With DFT (r2SCAN), we obtain for MgIn [R-3m] a ΔH$_{f}$ of -0.12 eV per atom.
With DFT (r2SCAN), we obtain for Sr$_{4}$Ag$_{2}$Zn [No. 166] a ΔH$_{f}$ of -0.16 eV per atom.
Calculations on ErSi2 [Cmcm] with DFT (r2SCAN) yield a ΔH$_{f}$ of -0.52 eV per atom.
With r2SCAN+rVV10, we obtain for CsPa$_{2}$Cl$_{8}$ [No. 2] a ΔH$_{f}$ of -2.29 eV per atom.
Calculations on Ca$_{4}$GeSi [No. 166] with DFT (r2SCAN) yield a ΔH$_{f}$ of -0.64 eV per atom.
With DFT (r2SCAN), we obtain for RbEu4F10 [I4/mmm] a ΔH$_{f}$ of -4.02 eV per atom.
With DFT (r2SCAN), we obtain for Zr$_{2}$TaRu$_{5}$B$_{2}$ [No. 127] a ΔH$_{f}$ of -0.72 eV per atom.
With DFT (r2SCAN), we obtain for Tl$_{3}$BiNp$_{2}$O$_{9}$ [No. 164] a ΔH$_{f}$ of -2.09 eV per atom.
With DFT (r2SCAN), we obtain for Ba$_{2}$Pt$_{9}$Al$_{16}$ [No. 71] a ΔH$_{f}$ of -0.98 eV per atom.
Calculations on Rb2OsCl5F [I4mm] with r2SCAN+rVV10 yield a ΔH$_{f}$ of -1.68 eV per atom.
With r2SCAN+U+rVV10, we obtain for Cs3CrCl7 [P21/c] a ΔH$_{f}$ of -1.77 eV per atom.
Calculations on Li2SiSe3 [Cmc21] with DFT (r2SCAN) yield a ΔH$_{f}$ of -1.01 eV per atom.
Calculations on SrCuRuO6 [C2] with DFT (r2SCAN) yield a ΔH$_{f}$ of -1.29 eV per atom.
With DFT (r2SCAN), we obtain for Cu$_{2}$NiSe$_{2}$ [No. 72] a ΔH$_{f}$ of -0.15 eV per atom.
With DFT (r2SCAN), we obtain for Co$_{4}$AgGa$_{5}$ [No. 123] a ΔH$_{f}$ of -0.12 eV per atom.
With DFT (r2SCAN), we obtain for V$_{12}$FeCo$_{3}$ [No. 47] a ΔH$_{f}$ of -0.14 eV per atom.
Calculations on La$_{4}$CoGa$_{2}$ [No. 11] with DFT (r2SCAN) yield a ΔH$_{f}$ of -0.36 eV per atom.
With DFT (r2SCAN), we obtain for Ba$_{2}$Ni$_{7}$P$_{4}$ [No. 31] a ΔH$_{f}$ of -0.70 eV per atom.
Calculations on Zr4GaGe [P4/mcc] with DFT (r2SCAN) yield a ΔH$_{f}$ of -0.67 eV per atom.
With DFT (r2SCAN), we obtain for AgCrZrS$_{4}$ [No. 3] a ΔH$_{f}$ of -1.17 eV per atom.
Calculations on Hf$_{2}$Ti$_{3}$TaN$_{6}$ [No. 12] with DFT (r2SCAN) yield a ΔH$_{f}$ of -1.76 eV per atom.
With r2SCAN+rVV10, we obtain for SeO2 [Cc] a ΔH$_{f}$ of -0.69 eV per atom. As measured, SeO2 (P42/mbc) has a formation enthalpy of -225 kJ/mol (298 K).
With r2SCAN+rVV10, we obtain for Na5AsS4Cl2 [Amm2] a ΔH$_{f}$ of -1.29 eV per atom.
Calculations on CaH2At2 [C2/m] with r2SCAN+rVV10 yield a ΔH$_{f}$ of -0.93 eV per atom.